an interstitial N2 molecule in a-InGaO with In:Ga = 1:1 was studied in r2SCAN meta-GGA (remark: a learned potential made the glass; not checked against measurements; a lower hop is often missed; one hop doesn't show how mobile it is), where its standard deviation over sites beside voids of the lowest single-hop barrier (charge 0, N2 moves to another place) equals 0.94 eV.

an interstitial N2 molecule in amorphous In-Ga oxide (In:Ga = 1:2) was studied in r2SCAN meta-GGA (remark: a learned potential made the glass; not checked against measurements; a lower hop is often missed; one hop doesn't show how mobile it is), where its standard deviation over sites beside voids of the lowest single-hop barrier (charge 0, N2 moves to another place) equals 0.70 eV.